First-principles data

the gas-phase reaction GeCl(NH2)3 → GeCl(NH2)2 + NH2 was studied in a collision-limit estimate on CCSD(T)//PBE0-D3(BJ) (remark: not checked against measurements), where its log10 of the upper limit to the high-pressure-limit rate constant (s⁻¹) at 200 °C equals -21.6, its log10 of the upper limit to the high-pressure-limit rate constant (s⁻¹) at 300 °C equals -14.5 and its log10 of the upper limit to the high-pressure-limit rate constant (s⁻¹) at 400 °C equals -9.6.

An O atom (bonded to 1 In and 2 Ga; 2.82 Å from the defect) at interstitial H (charge +1; as a hydroxyl; nearest metals Ga at 2.3 Å, Zn at 2.6 Å, Zn at 2.7 Å, Ga at 2.9 Å and In at 3.1 Å) in low-density a-InGaZnO4 (ρ = 5.53 g/cm³) was studied in LAK on r²SCAN geometries (remark: such values missed their lab check; a learned potential made the glass), where its ¹⁷O quadrupolar coupling constant C_Q equals 3.39 MHz.

An O atom (bonded to 2 In and 2 Zn; 3.35 Å from the defect) (the higher in coupling of 2 such) at interstitial H (charge -1; as a hydroxyl; nearest metals Zn at 2.3 Å, Zn at 2.4 Å, In at 2.7 Å, Zn at 2.7 Å and Zn at 2.8 Å) in amorphous In-Zn oxide (In:Zn = 1:3) was studied in LAK on r²SCAN geometries (remark: such values missed their lab check; a learned potential made the glass; it may ionize in a larger cell; metals trap two of the electrons, and in HSE06 such forms are almost never as stable as charge +1), where its ¹⁷O quadrupolar coupling constant C_Q equals 1.98 MHz.

Within B3LYP-D4/C-PCM, the first intermediate in the aqueous cleavage of the Ge-Ge bond of Ge(GeH3)(OH)2-GeH3 (a cluster model of germanium) by HF with HCl (3 further explicit waters, etchant at 1 mol/L, its parts already together, associative path; at this point: adduct) is found to have a Ge–Ge distance to the leaving group of 2.446 angstrom, a germanium–fluorine distance in the new bond of 1.872 angstrom and an angle between the newly formed bond and the leaving-group bond of 100 degrees.

a single Na atom adsorbed on a free-standing 1H-MoS2 monolayer containing one substitutional Re at one Mo site was studied in RPBE on r²SCAN+rVV10 geometries (remark: not checked against measurements), where its energy barrier for passing through the monolayer from the landing site equals 7.37 eV.

Within rev-vdW-DF2, the cyclo[C(CHCH)CCHCHCHCH] surface species on ruthenium (10-15) is found to have a net QTAIM charge on the adsorbate of -1.11 e, a change in work function due to adsorption of one adsorbate per 1.35 nm² of -0.53 eV and an upper end of the adsorbate's harmonic vibrational spectrum of 3090 cm^-1.

Zn_i in α-gallium(III) oxide [R-3c] was studied in r²SCAN, where its zinc Bader net charge at a total defect charge of +2 equals 1.30 e.

La3V2N6 [I4/mmm] (structure optimized with r2SCAN) was studied in r²SCAN, where its G/A (ballistic) across (001) equals 0.0662 ×10¹⁵ S/m², its G/A (ballistic) across (100) equals 0.286 ×10¹⁵ S/m², its G/A (ballistic) across (110) equals 0.303 ×10¹⁵ S/m², its G/A (ballistic) across (101) equals 0.281 ×10¹⁵ S/m² and its G/A (ballistic) across (111) equals 0.300 ×10¹⁵ S/m².

Within one-shot HSE06 on r²SCAN+rVV10 orbitals and geometries, a substrate-free ZrO2 film 6 cation layers thick, cut parallel to the (100) plane of the antipolar Pbca crystal (indexing cell 10.1 Å × 5.3 Å × 5.1 Å, NH3 uptake of 2 per 27 Å² per side) (remark: not checked against measurements; sensitive to the arrangement of H; the k-mesh can miss a band edge) is found to have a two-surface average ionization energy (IE) of 5.40 eV.

gaseous PH2Br⁻ (doublet, anion of: bromophosphine) was studied in ωB97X-D3(BJ), where its q_Hirshfeld(P) equals -0.22 e, its per-atom H Hirshfeld charge equals -0.04 e, its q_Hirshfeld(Br) equals -0.69 e, its Hirshfeld Nα − Nβ for the P atom equals 0.73, its Hirshfeld spin on each H equals 0.02 and its Hirshfeld Nα − Nβ for the Br atom equals 0.22.

Within DD-r²SCAN, the Si_Ga–V_As pair in ZB gallium arsenide (net magnetization 0 μB (q = 0), 1 μB (q = -1)) (remark: the same atoms are lower as another defect; such values missed their lab check) is found to have an emission linewidth at 0 K for hole capture by the -1 charge state of 0.11 eV.

V_Ni-V_Si divacancy in dinickel silicide (Ni2Si) [Pnma] was studied in GGA-PBEsol (remark: the same calculation in r2SCAN missed its lab check on diffusion in compounds; a lower path may exist), where its Em (∥ a) equals 0.96 eV, its Qa (E_f + Em), stoichiometric crystal at 300 °C equals 2.93 eV, its migration energy along a, referenced to the lowest-energy metastable state on the migration path equals 0.87 eV, its migration barrier along b equals 1.05 eV, its Qb (formation plus migration), stoichiometric composition at 300 °C equals 3.02 eV and its Em (∥ b) from the lowest metastable minimum on the path equals 0.92 eV.